According to CAM-B3LYP, the point defect Al_Ga (site 1 of 3) in rhombohedral In5Ga3P8 (space group R3m) (11.1% Al-doped) (remark: doubtful: the cell isn't fully relaxed) has a calculated widest gap near the Fermi level of 3.904 eV and a calculated gap between filled and empty levels of 3.904 eV.
At the PBEsol level, Ga substituting for Sb in Hf2Ti2BiSb (space group I4mm) (1 in 5) shows a density of states within about 0.4 eV of the Fermi level of 0.709 states/eV per atom.
At the HISS level, a (11-20)-oriented trigonal Hf6CN2 surface (space group P-31m) (11.1 Å thick layer) shows a calculated band gap of 0.00 eV.
At the HSE06 level, the point defect Ca_Zn (site 2 of 2) in 4H-zinc monosulfide (1 out of 16) (remark: doubtful: it includes the strain energy of another functional's geometry) shows a substitution energy of -1.43 eV.